hexagonal ordered Ta0.875Nb0.125N [P-6m2] | HSE | volume: 10.5 Å^3/atom